Calculated properties

[r²SCAN+rVV10] initially bare α-quartz SiO2(0001), closed by siloxane bridges, after replacing 0.7 O per nm² by S, 1.44 nm² surface cell (remark: from a provisional projection): ⟨ICOHP⟩ of intact Si–O back bonds, before modification, surface Si sites taking up 1 added S = -9.06 eV, avg. ICOHP (Si–O back bonds, intact), after modification, surface Si bound to 1 added S = -8.76 eV
[CCSD(T)//ωB97X-D3(BJ)] gas-phase dissociative ionization e⁻ + Pt(CO)2(NCMe) → Pt(CO)2 + MeCN⁺ + 2 e⁻, NCMe: acetonitrile (remark: not checked against measurements): thermochemical reaction threshold ΔE(0 K) = 12.47 eV